First-principles data

Al2O6SiZn (space group P-3m1) | HSE06@PBE | theoretical smallest direct gap: 2.587 eV
2H-Si, +2.4% [0001] uniaxial strain, lateral dimensions fixed | PBEsol | theoretical smallest direct gap: 1.128 eV [experimental value: unstrained Si (Fd-3m): smallest direct gap 3.5 eV (approximate value)]